SnNbSr₂O₆ (No. 123)
functional: AM05
cell volume per atom: 14 Å^3/atom